crystal; symmetry; case; theory; remark; result
CaIn2As2O7; R32; -; hybrid DFT (HSE06); -; "lattice constant a 5.405 Å; lattice constant c 25.23 Å"
orthorhombic Ag2Au; Fddd; Pd substituting for Au, 1 in 8; PET-MAD-S 1.6 (machine-learned potential); -; substitution energy -0.13 eV
Sn5Ge5Si2; Pm; Al substituting for Ge (next to 2 Ge and 2 Sn), 1 in 10; DFT (r2SCAN); -; substitution energy 0.11 eV
HfTaS2Se2; C2/m; sheet, 1 layer; HISS; doubtful; work function 5.07 eV
Al5B20C2N23; P1; middle pair; B3PW91; doubtful: it includes the strain energy of another functional's geometry; interaction energy of the pair (negative for attraction) -0.575 eV
rhombohedral Al3GaMg2O8; R3m; -; hybrid DFT (HSE06); -; "theoretical widest gap near the Fermi level 5.494 eV; theoretical gap between filled and empty levels 5.494 eV"
HfTiMoSi6; P2; Ta substituting for Ti, 1 in 4; DFT (r2SCAN); -; density of states within about 0.4 eV of the Fermi level 0.265 states/eV per atom
Sr4AuZn3; Pmm2; -; SCAN+rVV10; -; density of states within about 0.4 eV of the Fermi level 0.752 states/eV per atom
triclinic Ni8Pd2CoMn; P-1; -; DFT-PBEsol; -; "density 9.711 g/cm³; mean distance to the nearest neighbour 2.461 Å; lattice constant a 5.089 Å; lattice constant b 5.567 Å; lattice constant c 5.680 Å; mean distance from Co to its 12 nearest neighbours 2.526 Å"
PbS2; Pnnm; (100) surface, 10.8 Å film; DFT (r2SCAN); -; electron affinity 3.75 eV
Cu3Au-type Ni3Pt; -; Bi substituting for Ni, 1 in 24; MS-PBEl; doubtful: it includes the strain energy of another functional's geometry; substitution energy 1.25 eV
SrCa2Ga9; R-3m; -; DFT-PBEsol; doubtful; volume 20.1 Å³ per atom
orthorhombic Mo3VNb; Cmcm; (001) surface, 8.8 Å film; BEEF-vdW; -; density of states within about 0.2 eV of the Fermi level 0.799 states/eV per atom
orthorhombic Mn4YSi2; Cmmm; neutral Mn antisite on the Si site, 28-atom cell, from the pure elements; DFT-PBEsol; -; formation energy 2.47 eV
Ni6InSn; P4/mmm; Fe substituting for Ni (next to 2 In, 8 Ni and 2 Sn), 1 in 24; PET-OMat-S (machine-learned potential); -; substitution energy 0.42 eV
hexagonal Ag3Ca3As2Sb; P-62m; (10-10) surface, 18.7 Å film; vdW-DF2; -; work function 2.75 eV
monoclinic LaSbP2; Cm; (010) surface, 7.9 Å film; DFT (r2SCAN); doubtful: the cells may differ in a second way, such as a distortion that only some of them made, so their differences needn't come from the stated change; theoretical band gap 0.19 eV
Cd2Sr; -; (110)-oriented film, about 11 Å thick, with Mg for the outermost Cd; HSE12; -; work function 3.03 eV
Co2Ni2InSb; P-6m2; -; DFT-PBEsol; not the ground state; volume 13.4 Å³ per atom
rhombohedral CuPd; R-3m; (11-20) surface, 9.4 Å film; r²SCAN+SOC; -; work function 4.58 eV
trigonal PtSn2HfSe8; P3m1; -; r²SCAN+D3(BJ); -; "lattice constant a 3.773 Å; lattice constant c 24.08 Å"
monoclinic Bi2SbGaTe6; Pm; -; rVV10; -; density of states within about 0.2 eV of the Fermi level 0.182 states/eV per atom
trigonal GaBAs2; P3m1; neutral B antisite on the Ga site (site 1 of 3), 48-atom cell; hybrid DFT (HSE06); -; "theoretical widest gap near the Fermi level 1.008 eV; theoretical gap between filled and empty levels 1.008 eV"
Ca2CdSb2; Pnma; (100) surface, 10.7 Å film; r²SCAN+rVV10; -; ionization potential 3.32 eV